Simulation summary

formula & theory & remark & k_hop per path along the easiest direction (T = 25 °C) [s⁻¹] & k_hop per path along the easiest direction (T = 100 °C) [s⁻¹] & k_hop per path along the easiest direction (T = 250 °C) [s⁻¹] & k_hop per path along the easiest direction (T = 400 °C) [s⁻¹] \\
\hline
single V atom adsorbed on Mo(110) & transition-state theory on RPBE with r²SCAN+rVV10's prefactor & the same calculation in r2SCAN+rVV10 missed its lab check on barriers; functionals disagree on its spin & 590000 & 1.3e+07 & 4.7e+08 & 3.3e+09 \\